Simulation summary

Ba₂PtS₃ (space group Immm, #71); r2SCAN+rVV10; plasma frequency: 2.71 eV; rms Fermi velocity: 4.67 ×10⁵ m/s; resistivity times mean free path: 40.9 ×10⁻¹⁶ Ω m²; lowest plasma frequency: 0.34 eV; highest plasma frequency: 4.63 eV; resistivity times mean free path along best axis: 14.5 ×10⁻¹⁶ Ω m²
La₂YNpO₈ (space group P2/m, #10); r2SCAN shifted to the HSE06 gap; refractive index at 589 nm (at 28° from c): 2.52; refractive index at 589 nm (along b): 2.68; refractive index at 589 nm (at 33° from a): 2.70
RhPt (space group P4/mmm); r2SCAN; reflectance (450 nm): 76 %; reflectance (550 nm): 79 %; reflectance (633 nm): 80 %; reflectance (650 nm): 81 %
Ba₅Se₄S (space group Immm, #71); r2SCAN+rVV10; mean electron effective mass: 0.44 m_e